We ran r2SCAN+rVV10 on one Kr atom in amorphous phase of Si4O5N2 (at the transition state in one cell's bottleneck window, ringed by 8 silicon, 4 nitrogen and 4 oxygen atoms, centered 1.77 Å from the nearest atom of the unperturbed matrix, closest approach 2.53 Å between krypton and oxygen) (remark: a learned potential made the glass) and found that its highest harmonic normal-mode frequency of the gas species with the glass network fixed is 220 cm-1 and its 2nd highest harmonic vibrational wavenumber of the guest in the rigid glass is 170 cm-1. When one NH3 molecule in hydrogenated silicon nitride glass (SiN:H, H atomic fraction 20%) represented by Si44N62H26 (static structure, most stable location in one simulation box, center-to-nearest-atom distance in undisturbed glass: 2.23 Å, shortest contact: N···H 2.13 Å) is calculated with r2SCAN+rVV10 (remark: the glass is a bond-switching model; for the intact gas, which may also react with the glass), the highest harmonic normal-mode frequency of the gas species with the glass network fixed is 3530 cm-1, the 2nd highest harmonic vibrational wavenumber of the guest in the rigid glass is 3480 cm-1, the 3rd largest harmonic wavenumber of the guest species with the host immobilized is 3360 cm-1, the 4th highest harmonic frequency from the guest-only partial Hessian is 1650 cm-1, the 5th highest harmonic frequency from the guest-only partial Hessian is 1630 cm-1 and the 6th highest harmonic frequency from the guest-only partial Hessian is 1140 cm-1. When one He atom in organosilicate glass (SiCOH) with two methyl groups to three Si (modelled as Si27C18O45H54) (at one cell's lowest site, centred 3 Å from the nearest atom of the undisturbed glass, closest contact He to H 3.01 Å, at rest) is calculated with r2SCAN+rVV10 (remark: the glass is a bond-switching model), the highest harmonic normal-mode frequency of the gas species with the glass network fixed is 70 cm-1. We ran r2SCAN+rVV10 on one CH4 molecule in OSG network (SiCOH) of composition Si32C16O48H32 whose bridging units are 25% CH2 (one cell's permeation bottleneck, transition state, inside a 8 Si/2 C/6 O ring, center 1.49 Å from the nearest original glass atom position, tightest contact 2.07 Å from H to H) (remark: the glass is a bond-switching model) and found that its 7th highest harmonic frequency from the guest-only partial Hessian is 1350 cm-1, its 8th highest harmonic frequency from the guest-only partial Hessian is 1320 cm-1, its 9th highest harmonic frequency from the guest-only partial Hessian is 1310 cm-1, its 10th highest harmonic frequency from the guest-only partial Hessian is 380 cm-1, its 11th highest harmonic frequency from the guest-only partial Hessian is 350 cm-1 and its 12th highest harmonic frequency from the guest-only partial Hessian is 280 cm-1. We ran r2SCAN+rVV10 on one CH4 molecule in densified glassy SiO2 (static structure, most stable location in one simulation box, center-to-nearest-atom distance in undisturbed glass: 2.68 Å, shortest contact: H···O 2.35 Å) (remark: the glass is a bond-switching model) and found that its 13th highest harmonic frequency from the guest-only partial Hessian is 220 cm-1, its 14th highest harmonic frequency from the guest-only partial Hessian is 210 cm-1 and its 15th highest harmonic frequency from the guest-only partial Hessian is 110 cm-1. When one triplet O2 molecule in a-SiCN:H (21 at.% H, Si46N32C26H28) (migration saddle point at a single cell's bottleneck, within a ring of 11 Si, 7 C and 4 N, nearest atom of the unperturbed glass 1.83 Å from the center, O–H the shortest contact at 1.95 Å) is calculated with r2SCAN+rVV10 (remark: the glass is a bond-switching model; the search can miss sites where the gas takes an electron or reacts; for the intact gas, which may also react with the glass), the highest harmonic normal-mode frequency of the gas species with the glass network fixed is 1590 cm-1, the 2nd highest harmonic vibrational wavenumber of the guest in the rigid glass is 250 cm-1, the 3rd largest harmonic wavenumber of the guest species with the host immobilized is 190 cm-1, the 4th highest harmonic frequency from the guest-only partial Hessian is 100 cm-1 and the 5th highest harmonic frequency from the guest-only partial Hessian is 90 cm-1. When one H2 molecule in OSG (SiCOH) with one methyl group per Si atom (modeled as Si22C22O33H66) (guest at the transition state in a single cell's bottleneck, centred 1.28 Å from the closest atom of the undisturbed network, shortest nonbonded contact H···H = 2.20 Å) is calculated with r2SCAN+rVV10 (remark: the glass is a bond-switching model), the highest harmonic normal-mode frequency of the gas species with the glass network fixed is 4390 cm-1, the 2nd highest harmonic vibrational wavenumber of the guest in the rigid glass is 400 cm-1, the 3rd largest harmonic wavenumber of the guest species with the host immobilized is 350 cm-1, the 4th highest harmonic frequency from the guest-only partial Hessian is 300 cm-1 and the 5th highest harmonic frequency from the guest-only partial Hessian is 190 cm-1. When one CO2 molecule in amorphous phosphosilicate with a 1:8 phosphorus-to-silicon atom ratio (represented by Si32P4O74) (static structure, most stable location in one simulation box, center-to-nearest-atom distance in undisturbed glass: 2.7 Å, shortest contact: C···O 2.86 Å) is calculated with r2SCAN+rVV10 (remark: the glass is a bond-switching model; bonds of the glass change), the 7th highest harmonic frequency from the guest-only partial Hessian is 80 cm-1, the 8th highest harmonic frequency from the guest-only partial Hessian is 60 cm-1 and the 9th highest harmonic frequency from the guest-only partial Hessian is 50 cm-1.